Calculated properties

| Crystal | Symmetry | Case | Functional | Result |
|---|---|---|---|---|
| KBeSb | P-6m2 | - | DFT-HSE06 | calculated band gap 1.29 eV |
| CsPbO4C | P1 | - | DFT-r2SCAN | volume 17.0 Å³ per atom |
| Ir2KAs2 | I4/mmm | - | DFT-r2SCAN | density 8.79 g/cm³; cohesive energy 4.71 eV/atom; states at Fermi level 0.25 per eV per atom |
| Mn2CN3 | R-3m | (11-20) surface | DFT-r2SCAN | surface energy 0.87 J/m² |